Simulation summary

Task: estimate the SevenNet-l3i5 (machine-learned potential) result for orthorhombic Ni3Co2Si10 (#71) (+3% uniaxial strain parallel to [100]).
Answer: energy relative to the unstrained cell 3.612 meV/atom and uniaxial stress, positive in tension 3.041 GPa

Q: What does DFT (LDA) give for rutile WO2 (-1.2% (001) biaxial strain)?
A: The energy relative to the unstrained cell is 7.277 meV/atom and the mean in-plane stress, positive in tension is -9.054 GPa.

Q: What does DFT-PBEsol give for rhombohedral Sb (R-3m) (-1% biaxial strain in the (0001) plane)?
A: The energy relative to the unstrained cell is 2.021 meV/atom and the mean in-plane stress, positive in tension is -0.965 GPa.

Task: estimate the PET-OMat-S (machine-learned potential) result for monoclinic ZnAg2C4N4S4 (#15) (+0.75% uniaxial strain parallel to [100]).
Answer: energy relative to the unstrained cell 0.076 meV/atom and uniaxial stress, positive in tension 0.175 GPa

Q: What does CHGNet 0.3.0 (machine-learned potential) give for L12 FeNi3 (+2.4% biaxial (001) strain at constant perpendicular cell length)?
A: The energy relative to the unstrained cell is 9.678 meV/atom and the mean in-plane stress, positive in tension is 6.097 GPa.

Q: What does MACE-MPA-0 (machine-learned potential) give for trigonal ScInO3 (#156) (-2.4% (11-20) biaxial strain)?
A: The energy relative to the unstrained cell is 8.693 meV/atom and the mean in-plane stress, positive in tension is -4.872 GPa.

Q: What does GFN1-xTB (tight binding) give for tetragonal SnSi2Ge3 (#119) (+2.4% shear, axes [100] and [001])?
A: The energy relative to the unstrained cell is 1.588 meV/atom and the shear stress is 0.872 GPa.

Task: estimate the MACE-MPA-0 (machine-learned potential) result for cubic perovskite AlLaO3 (+2.4% (111) biaxial strain).
Answer: energy relative to the unstrained cell 16.75 meV/atom and mean in-plane stress, positive in tension 9.736 GPa

Q: What does PET-MAD-S 1.6 (machine-learned potential) give for orthorhombic TaCu2KSe4 (#40) (+2% (010) biaxial strain)?
A: The energy relative to the unstrained cell is 3.152 meV/atom and the mean in-plane stress, positive in tension is 0.904 GPa.

Q: What does DFT-PBEsol give for tetragonal BiScNa2Sb (#129) (+1.6% (001) biaxial strain) (remark: doubtful)?
A: The energy relative to the unstrained cell is 4.185 meV/atom.

Q: What does DFT (LDA) give for ZrTi2GeO8 (Cm) (+1.5% shear strain between [100] and [010])?
A: The energy relative to the unstrained cell is 0.277 meV/atom and the shear stress is 0.514 GPa.

Task: estimate the MACE-MPA-0 (machine-learned potential) result for TiV2NbO8 (Cmmm) (-1.2% biaxial strain in the (100) plane).
Answer: energy relative to the unstrained cell 4.416 meV/atom and mean in-plane stress, positive in tension -5.442 GPa